Calculated properties

monoclinic lutetium sesquiselenide (Lu₂Se₃) in #11
functional: GGA-PBEsol
total energy with respect to the R-3c structure: 15.83 meV atom⁻¹

tetragonal MoSn₂ in #140
functional: rSCAN
mean atomic volume: 20.7 Å3/atom